Simulation summary

Compound & Space group & Functional & Remark & Result & measured \\
\hline
Ag$_{3}$Cd & Cmcm, no. 63 & LDA (VWN) & doubtful: it includes the strain energy of another functional's geometry & total-energy difference E − E_Pm-3m 13.79 meV atom⁻¹ & - \\
Ni3Fe & Pmmm & PBEsol & - & total-energy difference E − E_Pm-3m 34.39 meV atom⁻¹; Poisson's ratio (Hill) 0.295; longitudinal wave velocity of the polycrystalline aggregate 6.337 km s⁻¹; v$_{t}$ (polycrystal) 3.415 km s⁻¹; Debye temperature from elastic constants 516.9 K & Ni3Fe (phase not stated): Debye temperature = 400 K (calorimetric, approximate value, specific heat) \\
PbCsBr$_{3}$ & Amm2, no. 38 & PBEsol & - & total-energy difference E − E_Pm-3m -10.84 meV atom⁻¹ & - \\
HfSrO$_{3}$ & P4mm, no. 99 & PBEsol & - & total-energy difference E − E_Pm-3m -0.21 meV atom⁻¹ & - \\
U$_{3}$Si & I4/mcm, no. 140 & MACE-MPA-0 (machine-learned potential) & - & total-energy difference E − E_Pm-3m -15.97 meV atom⁻¹ & - \\
PbHfS3 & R3m & LDA (VWN) & doubtful: it includes the strain energy of another functional's geometry & total-energy difference E − E_Pm-3m -109.4 meV atom⁻¹ & - \\
LaSb & F-43m, no. 216 & LDA & doubtful: it includes the strain energy of another functional's geometry & total-energy difference E − E_Pm-3m 425.1 meV atom⁻¹ & - \\
Fe$_{3}$As & Pm-3n, no. 223 & LDA & doubtful: it includes the strain energy of another functional's geometry & total-energy difference E − E_Pm-3m -123.9 meV atom⁻¹ & - \\